When α-Ti$_{3}$C$_{2}$Si (+3% (0001) biaxial strain, out-of-plane dimension fixed) is calculated with PBE, the average distance from each atom to its closest neighbor is 2.249 Å, the smallest first-neighbour distance of titanium is 2.126 Å and the longest center-to-vertex distance in the Ti coordination polyhedron is 2.234 Å. We ran LDA on ordered W$_{0.25}$Mo$_{0.75}$N (P6$_{3}$mc) ((0001)-plane biaxial strain: +2%) and found that its mean density of states in a window of roughly ±0.4 eV centred on E$_{F}$ is 0.386 states/eV per atom. When Ba$_{2}$SrTi$_{3}$O$_{9}$ (P4mm) is calculated with MACE-MPA-0 (machine-learned potential), the formation energy from the elements is -3.25 eV/atom. When Tl$_{2}$ZnZrS$_{4}$ (C2/m) ((001)-plane biaxial strain: +1%) is calculated with PET-MAD-S 1.6 (machine-learned potential), the cell volume per atom is 23.6 Å^3/atom. When antifluorite dirubidium selenide ((110)-plane biaxial strain: +2.4%) is calculated with PBE0@PBE, the calculated minimum direct band gap is 3.477 eV. When cubic Laves phase yttrium dialuminide is calculated with rev-vdW-DF2, the mean density of states in a window of roughly ±0.2 eV centred on E$_{F}$ is 0.624 states/eV per atom, the G$_{H}$ is 59.57 GPa, the modulus of elasticity (Hill average) is 143.3 GPa, the elastic stiffness coefficient c$_{11}$ is 173.1 GPa, the elastic stiffness coefficient c$_{12}$ is 33.88 GPa and the elastic stiffness coefficient c$_{44}$ is 53.70 GPa. Experimentally, it has a C11 of 171 GPa. When rock-salt nickelous oxide ((001)-plane biaxial strain: -1%) is calculated with MACE-MPA-0 (machine-learned potential) (remark: not the ground state), the strain energy is 2.385 meV/atom and the mean in-plane normal stress in the tension-positive convention is -4.027 GPa. We ran PBEsol on LuCoGa$_{5}$ (P4/mmm) (uniaxial strain ε = -3% along [001]) and found that its mean density of states in a window of roughly ±0.2 eV centred on E$_{F}$ is 0.313 states/eV per atom. When Pb$_{2}$TiNbO$_{6}$ (P4/mmm) (uniaxial strain ε = -3% along [110]) is calculated with PW91, the cell volume per atom is 13.0 Å^3/atom. We ran r2SCAN+D3(BJ) on In4Se3S (R3m) (at 1 GPa) and found that its direction-averaged hole mass m$_{h}$ (harmonic mean) is 0.182 m_e. We ran PBE on Y6CoBr10 (P-1) (-2% uniaxial strain along [100]) (remark: doubtful: the cells may differ in a second way, such as a distortion that only some of them made, so their differences needn't come from the stated change) and found that its maximum local spin moment is 0.143 μ_B. We ran PBEsol on KVS$_{2}$ (R3m) and found that its D$_{calc}$ is 3.218 g/cm3, its average distance from each atom to its closest neighbor is 2.592 Å, its lattice constant a is 3.594 Å, its cell parameter along the c axis is 21.33 Å and its average S-site bond length (3 nearest neighbors) is 2.444 Å.